{"formula": "low quartz (silica)", "case": "Al(Si)-Cuᵢ associate, charge -1, spin 1/2, about C2 symmetry, nucleus: O with 1 Si at 1.60 Å, 1 Al at 1.75 Å and 1 Cu at 2.07 Å, 2.07 Å from the atom with the most spin, mean of 2 alike", "xc": "PBEsol on HSE06 geometries", "remark": "this charge is never the stable one", "isotropic part of the ¹⁷O hyperfine tensor [MHz]": -25.7, "A_dip(¹⁷O) (A∥ = A_iso + 2A_dip) [MHz]": -2.62, "e²qQ/h for ¹⁷O [MHz]": -3.40, "local spin population from Voronoi analysis [electrons]": 0.022}
{"formula": "the gas-phase dissociation SnCl4(PH3) → SnCl3(PH3) + Cl", "xc": "r2SCAN-D4//ωB97X-D3(BJ)", "remark": "not checked against measurements", "bond dissociation energy at 0 K [eV]": 3.36}
{"formula": "dissociation of adsorbed CH₃CH₂OH into adsorbed CH₂CH₂OH and H on Ru(0001)", "xc": "RPBE//rev-vdW-DF2", "activation barrier relative to the adsorbed reactant [eV]": 0.87, "ETS − E(gas-phase reactant) [eV]": 0.84}
{"formula": "amorphous Zr2Al2O7", "case": "reaction Al-O + H2O → Al-OH + H-O of one molecule with one Al-O bond, at one 1.81 Å bond picked as typical, with the attacked Al bonded to 5 O, and the leaving O to 1 Al and 2 Zr at angles of 112° and 133° to the bond", "xc": "rev-vdW-DF2 on r2SCAN+rVV10 geometries", "remark": "barely checked against measurements; a learned potential made the glass; other bonds change too; probably about 0.2 eV too low, to judge by coupled cluster on molecules; the search is unsure in glasses with a metal; the attacked bond doesn't fully break; a higher saddle may lie on the way", "ETS (vs. free gas + empty glass) [eV]": 1.22}
{"formula": "amorphous Al₂O₃ with 7.2 OH/nm²", "case": "reaction [CHO2]* + Mo(CO)6 → [CHO2]Mo(CO)5* + CO at a full inhibitor layer of HCOOH (bound by HCOOH + OH* → CHO2* + H2O; 4.5 per nm²), less one molecule per cell,, 1.11 nm² supercell, gas pressure 10 Pa", "xc": "transition-state theory on rev-vdW-DF2//r2SCAN+rVV10", "remark": "not checked against measurements; an unconfirmed saddle; one patch of a glass that a learned potential made; the slab has a lower form; with estimated vibrations", "Arrhenius activation energy of the reaction from the adsorbed state at 250 °C [eV]": 1.31, "log10(k/s⁻¹) from the adsorbed state at 250 °C": -0.3, "common logarithm of the rate coefficient for the reverse process (per second) at 250 °C": 7.4, "log10 of the reaction probability per surface collision at 250 °C": -13.2}
{"formula": "diamond cubic Si", "sg": "Fd-3m", "case": "Ta on Si's site, charge -1, 2 unpaired electrons", "xc": "HSE06", "remark": "from a small supercell, whose images affect the defect strongly", "shortest Ta–Si distance around Ta (×4) [Å]": 2.48, "harmonic tantalum–silicon stretch constant for the 4 closest silicon atoms [eV/Å²]": 10.4}
{"formula": "an isolated pair of neutral Mg and Cd atoms", "case": "lowest electronic state found", "xc": "scalar-relativistic r2SCAN", "energy of the HOMO with the atoms 0.5 Å apart [eV]": -6.44, "energy of the HOMO with the atoms 0.6 Å apart [eV]": -6.53, "energy of the HOMO with the atoms 0.7 Å apart [eV]": -5.58, "energy of the HOMO with the atoms 0.8 Å apart [eV]": -4.95, "energy of the HOMO with the atoms 0.9 Å apart [eV]": -5.30, "energy of the HOMO with the atoms 1 Å apart [eV]": -4.82}
{"formula": "zincblende Si₀.₅Ge₀.₅", "case": "P(Ge)-V(Si) associate, an ordered alloy, charge -2, spin 1/2, about Cs symmetry, nucleus: Ge with 4 Si at 2.41 to 2.44 Å, 4.19 Å from the atom with the most spin, mean of 2 alike", "xc": "r2SCAN on HSE06 geometries", "local spin population from Voronoi analysis [electrons]": 0.030}
{"formula": "aqueous cleavage of the Ge-Si bond of GeH-Si at a corner of a ten-atom cage cut from silicon and capped with H, as on a (111) face, with Si elsewhere (a cluster model of SiGe) by F⁻", "case": "3 additional explicit water molecules, 1 M etchant, direct pathway without adduct formation", "xc": "ωB97M-V/SMD//B3LYP-D4", "remark": "this method missed its lab check; the change with temperature is unreliable; ωB97M-V's barriers for Ge and SiGe are far above those from measured etch rates", "activation free energy at 80 °C (largest rise from the reactants or any earlier minimum) [kJ/mol]": 179.8, "decadic logarithm of the Eyring–Polanyi rate per bond in s⁻¹ at 80 °C with etchant at 1 mol dm⁻³": -13.7}
{"formula": "silicon-doped monoclinic ZrO₂, S.G. P21/c, 6.25% cation-site doping, 1.56% of O sites vacant and uncompensated", "case": "no applied stress, one SQS realization with cell contents Zr₃₀Si₂O₆₃", "xc": "HSE06 on r2SCAN+rVV10 geometries", "remark": "not checked against measurements", "HOMO energy relative to the polar Pca2_1 phase, anion-aligned [eV]": -1.37, "conduction-band-minimum shift from the polar Pca21 phase's value, anion-aligned [eV]": -0.09}
{"formula": "amorphous HfO₂ with 6.7 OH/nm²", "case": "reaction O-H* + SiPh(OMe)3 → O-SiPh(OMe)2* + MeOH (SiPh(OMe)3 = trimethoxy(phenyl)silane), 1.19 nm² supercell, gas pressure 10 Pa", "xc": "transition-state theory on ωB97M-V//r2SCAN+rVV10", "remark": "r2SCAN+rVV10 missed its lab check on sticking probabilities; includes a surface proton's move; one patch of a glass that a learned potential made; the saddle covers only part of the step", "Arrhenius activation energy of the reaction from the adsorbed state at 250 °C [eV]": 0.69, "log10(k/s⁻¹) from the adsorbed state at 250 °C": 6.5}
{"formula": "(La, Al) co-substituted perovskite SrTiO₃ (1 La on Sr sites and 1 Al on Ti sites per 4 formula units)", "case": "lowest arrangement found, (001) film clamped to the lattice of LaNiO3, space group P2, pseudocubic axes a ≤ b, single domain at 0 K and fixed strain", "xc": "LDA", "remark": "the same calculation in r2SCAN+rVV10 missed its lab check; for one orientation of the dopants; omits the quantum motion that keeps real SrTiO3 non-polar", "mean zero-frequency dielectric permittivity ε(0)": 65.1, "static dielectric constant perpendicular to the film": 65.0, "a-axis static dielectric constant": 53.0, "static relative permittivity along the b axis": 77.2, "static k value in the c direction": 65.0}